Simulation summary

r2SCAN+rVV10 predicts that pseudomorphic Au/Ir(110) has a biaxial misfit strain (positive if stretched) (against its own fcc (110)) of -6.5 %. optB88-vdW//r2SCAN+rVV10 predicts that the reaction O-H* + Hf(NMe2)4 → O-Hf(NMe2)3* + HNMe2 (Hf(NMe2)4 = tetrakis(dimethylamido)hafnium) at a full inhibitor layer of ethanol (bound by EtOH + OH* → C2H5O* + H2O; 5.4 per nm²) on amorphous Al2O3 film surface with an areal OH density of 7.2/nm² (slab cell with a surface area of 1.11 nm²) (remark: not checked against measurements; a surface atom is drawn up, over an unknown barrier; from a constrained structure, not a true saddle; one patch of a glass that a learned potential made; the slab has a lower form; the top may be a constrained point on the way into the layer) has a transition-state energy (relative to the separated reactants) of 0.24 eV. scalar-relativistic MP2 gives the Ag + Ag system (two neutral atoms in free space) (zero of energy at infinitely separated atoms, lowest electronic state obtained) (remark: not checked against measurements) an interaction energy (1.8 Å apart) of 5.201 eV, an interaction energy (2 Å apart) of 0.459 eV, an interaction energy (2.2 Å apart) of -1.343 eV and an interaction energy (2.4 Å apart) of -1.862 eV. transition-state theory on rev-vdW-DF2//r2SCAN+rVV10 gives the reaction O-H* + SiH2I2 → O-SiH2I* + HI at a full inhibitor layer of (dimethylamino)trimethylsilane (bound by SiMe3(NMe2) + H* → SiC3H9* + C2H7N; 0.7 per nm²) on methylated a-SiO2 representing SiOCH, with surface densities of 2.8 nm⁻² for Si-CH3 and 1.4 nm⁻² for OH (supercell area 1.45 nm², p_gas = 10 Pa) (remark: not checked against measurements; one patch of a glass that a learned potential made; the slab may have a lower form; with estimated vibrations) a Arrhenius activation energy of the reaction from the adsorbed state (400 °C) of 1.29 eV, a log10 of the rate constant of the reaction from the adsorbed state in s⁻¹ (400 °C) of 2.4, a log10 of the reverse rate constant in s⁻¹ (400 °C) of 4.3 and a log10 of the reaction probability per collision (400 °C) of -12.0. GGA-PBEsol predicts that O-deficient, Yb-doped monoclinic ZrO2 (P21/c), 18.8% of cation sites holding Yb and 4.69% of O sites empty for charge neutrality (fully relaxed Zr26Yb6O61 supercell, one special quasi-random structure) (remark: the monoclinic phase is strongly distorted) has a mean static permittivity (at fixed strain) of 20.3, a lowest principal static permittivity (at fixed strain) of 18.1, a middle principal static permittivity (at fixed strain) of 20.7 and a highest principal static permittivity (at fixed strain) of 21.9. HISS predicts that O vacancy with 2 added H atoms near the amorphous SiO2/amorphous InGaZnO4 interface (a-InGaZnO4 side of interface 1, d = 0.8 Å) (remark: one site in one model; shallow levels aren't counted; the passivant doesn't stay bonded at the defect; includes a wider rearrangement of the stack; its depth differs with its charge) has a stable charge with the Fermi level at the VBM of amorphous InGaZnO4 of 4 e and a stable charge with the Fermi level at the CBM of amorphous InGaZnO4 of 2 e. HSE gives Cu on Si's site in diamond cubic Si (Fd-3m) (charge -1) (remark: rough, as its electronic state depends on the k-points; the force constants are rough) an on-site force constant of Cu (softest direction) of 5.7 eV/Å², an on-site force constant of Cu (intermediate direction) of 9.8 eV/Å² and an on-site force constant of Cu (stiffest direction) of 9.9 eV/Å². r2SCAN-D4//ωB97X-D3(BJ) predicts that dissociative electron attachment to gas-phase MnCl3 yielding Cl⁻ and MnCl2 (remark: not checked against measurements) has a thermochemical threshold energy at 0 K of -1.34 eV.